Simulation summary

r2SCAN+U+rVV10 predicts that Fr3CoBr5 [I4/mcm] has a Nv at room temperature of 5.3e+20 per cm³, an E(VB) − E(VB−1) in the spin channel of the valence-band maximum of 0.00 eV and an absolute energy difference between the majority- and minority-spin VBMs of 0.01 eV.

r2SCAN+U+rVV10 gives Cl₈CrK₃Rb₃ [No. 12] a Nv at room temperature of 7.4e+20 per cm³, an E(VB) − E(VB−1) in the spin channel of the valence-band maximum of 0.87 eV and an absolute energy difference between the majority- and minority-spin VBMs of 2.24 eV.

r2SCAN+U predicts that KO₇P₂V [No. 14] has a Nv at room temperature of 1.1e+21 per cm³, an E(VB) − E(VB−1) in the spin channel of the valence-band maximum of 0.00 eV and an absolute energy difference between the majority- and minority-spin VBMs of 1.74 eV.

r2SCAN gives K4Eu2UGe4O16 [P-1] a Nv at room temperature of 4.8e+20 per cm³, an E(VB) − E(VB−1) in the spin channel of the valence-band maximum of 0.02 eV and an absolute energy difference between the majority- and minority-spin VBMs of 0.49 eV.

r2SCAN predicts that NaO₇P₂Yb [No. 14] has a Nv at room temperature of 1.5e+21 per cm³, an E(VB) − E(VB−1) in the spin channel of the valence-band maximum of 0.00 eV and an absolute energy difference between the majority- and minority-spin VBMs of 0.37 eV.

r2SCAN+U gives Cu2FeCrO4 [P-3m1] a Nv at room temperature of 8.5e+20 per cm³, an E(VB) − E(VB−1) in the spin channel of the valence-band maximum of 0.00 eV and an absolute energy difference between the majority- and minority-spin VBMs of 0.01 eV.

r2SCAN+U gives F₆Tl₂U [No. 71] a Nv at room temperature of 1.4e+20 per cm³, an E(VB) − E(VB−1) in the spin channel of the valence-band maximum of 0.21 eV and an absolute energy difference between the majority- and minority-spin VBMs of 2.06 eV.

r2SCAN+U+rVV10 predicts that Cl₆KSnTi [No. 15] has a Nv at room temperature of 4e+20 per cm³, an E(VB) − E(VB−1) in the spin channel of the valence-band maximum of 0.00 eV and an absolute energy difference between the majority- and minority-spin VBMs of 0.76 eV.

r2SCAN+rVV10 predicts that Rb3Tm3NpS8 [R-3m] has a Nv at room temperature of 5.3e+19 per cm³, an E(VB) − E(VB−1) in the spin channel of the valence-band maximum of 0.06 eV and an absolute energy difference between the majority- and minority-spin VBMs of 0.61 eV.

r2SCAN+U predicts that Ba₃O₉UZr₂ [No. 164] has a Nv at room temperature of 1.4e+20 per cm³ and an E(VB) − E(VB−1) in the spin channel of the valence-band maximum of 0.39 eV.

r2SCAN+rVV10 predicts that Br₅LaPu [No. 11] has a Nv at room temperature of 3.9e+20 per cm³ and an E(VB) − E(VB−1) in the spin channel of the valence-band maximum of 0.00 eV.

r2SCAN+U predicts that Al₄Mn₁₃O₂₈Sb₂Si₂ [No. 12] has a Nv at room temperature of 9.2e+20 per cm³, an E(VB) − E(VB−1) in the spin channel of the valence-band maximum of 0.00 eV and an absolute energy difference between the majority- and minority-spin VBMs of 0.01 eV.

r2SCAN+rVV10 gives C8H7CoN3O2S2 [P-1] a Nv at room temperature of 4.8e+20 per cm³ and an E(VB) − E(VB−1) in the spin channel of the valence-band maximum of 0.14 eV.

r2SCAN gives cobaltous iodate [No. 4] a Nv at room temperature of 6.9e+20 per cm³, an E(VB) − E(VB−1) in the spin channel of the valence-band maximum of 0.00 eV and an absolute energy difference between the majority- and minority-spin VBMs of 0.73 eV.

r2SCAN+U gives CoMnO₆Te [No. 102] a Nv at room temperature of 2.9e+20 per cm³, an E(VB) − E(VB−1) in the spin channel of the valence-band maximum of 0.00 eV and an absolute energy difference between the majority- and minority-spin VBMs of 0.04 eV.

r2SCAN+U gives CrF₅Zn [No. 15] a Nv at room temperature of 3.8e+20 per cm³, an E(VB) − E(VB−1) in the spin channel of the valence-band maximum of 0.02 eV and an absolute energy difference between the majority- and minority-spin VBMs of 1.50 eV.

r2SCAN+U predicts that CrNa₄O₈V₃ [No. 12] has a Nv at room temperature of 1.4e+20 per cm³, an E(VB) − E(VB−1) in the spin channel of the valence-band maximum of 0.00 eV and an absolute energy difference between the majority- and minority-spin VBMs of 0.04 eV.

r2SCAN gives AmClF2 [Cmcm] a Nv at room temperature of 1.8e+20 per cm³, an E(VB) − E(VB−1) in the spin channel of the valence-band maximum of 0.00 eV and an absolute energy difference between the majority- and minority-spin VBMs of 1.43 eV.

r2SCAN+U predicts that Mn5Fe(PO4)6 [P1] has a Nv at room temperature of 2.3e+20 per cm³, an E(VB) − E(VB−1) in the spin channel of the valence-band maximum of 0.19 eV and an absolute energy difference between the majority- and minority-spin VBMs of 0.27 eV.

r2SCAN gives N₆Na₃Np₂Pa [No. 12] a Nv at room temperature of 2.8e+20 per cm³, an E(VB) − E(VB−1) in the spin channel of the valence-band maximum of 0.01 eV and an absolute energy difference between the majority- and minority-spin VBMs of 0.39 eV.

r2SCAN+rVV10 gives C₃₂H₂₄N₂O₁₄Rh₂ [No. 2] a Nv at room temperature of 4.7e+20 per cm³, an E(VB) − E(VB−1) in the spin channel of the valence-band maximum of 0.01 eV and an absolute energy difference between the majority- and minority-spin VBMs of 0.00 eV.

r2SCAN+U predicts that CrIrO₆Sn [No. 102] has a Nv at room temperature of 3e+20 per cm³, an E(VB) − E(VB−1) in the spin channel of the valence-band maximum of 0.00 eV and an absolute energy difference between the majority- and minority-spin VBMs of 0.03 eV.

r2SCAN+U predicts that Ba4Sn3VO12 [I4/mmm] has a Nv at room temperature of 9.5e+19 per cm³, an E(VB) − E(VB−1) in the spin channel of the valence-band maximum of 1.09 eV and an absolute energy difference between the majority- and minority-spin VBMs of 1.09 eV.

r2SCAN+rVV10 predicts that CH₃EuO₇S [No. 78] has a Nv at room temperature of 1.7e+21 per cm³, an E(VB) − E(VB−1) in the spin channel of the valence-band maximum of 0.00 eV and an absolute energy difference between the majority- and minority-spin VBMs of 0.15 eV.

r2SCAN+U+rVV10 predicts that Cl₇Mo₂N [No. 2] has a Nv at room temperature of 3.7e+20 per cm³, an E(VB) − E(VB−1) in the spin channel of the valence-band maximum of 0.00 eV and an absolute energy difference between the majority- and minority-spin VBMs of 0.81 eV.

r2SCAN+U gives BaCo₄InO₇ [No. 1] a Nv at room temperature of 1.3e+20 per cm³, an E(VB) − E(VB−1) in the spin channel of the valence-band maximum of 0.09 eV and an absolute energy difference between the majority- and minority-spin VBMs of 0.03 eV.

r2SCAN+U predicts that CrCuFeO₄ [No. 91] has a Nv at room temperature of 2.7e+20 per cm³, an E(VB) − E(VB−1) in the spin channel of the valence-band maximum of 0.00 eV and an absolute energy difference between the majority- and minority-spin VBMs of 0.48 eV.

r2SCAN+U gives Al₃BCa₄CrO₁₄Si [No. 1] a Nv at room temperature of 5.8e+20 per cm³, an E(VB) − E(VB−1) in the spin channel of the valence-band maximum of 0.10 eV and an absolute energy difference between the majority- and minority-spin VBMs of 0.90 eV.

r2SCAN predicts that Cs₂F₅OTc [No. 107] has a Nv at room temperature of 9.1e+20 per cm³, an E(VB) − E(VB−1) in the spin channel of the valence-band maximum of 1.03 eV and an absolute energy difference between the majority- and minority-spin VBMs of 2.77 eV.

r2SCAN gives Ag₂CaCuF₆ [No. 14] a Nv at room temperature of 7.8e+20 per cm³, an E(VB) − E(VB−1) in the spin channel of the valence-band maximum of 0.00 eV and an absolute energy difference between the majority- and minority-spin VBMs of 0.35 eV.

r2SCAN+U gives Co₃CrLa₄O₁₂ [No. 2] a Nv at room temperature of 1.6e+20 per cm³, an E(VB) − E(VB−1) in the spin channel of the valence-band maximum of 0.13 eV and an absolute energy difference between the majority- and minority-spin VBMs of 0.76 eV.

r2SCAN+U predicts that CoO₆PuZn [No. 163] has a Nv at room temperature of 1e+21 per cm³, an E(VB) − E(VB−1) in the spin channel of the valence-band maximum of 0.00 eV and an absolute energy difference between the majority- and minority-spin VBMs of 0.00 eV.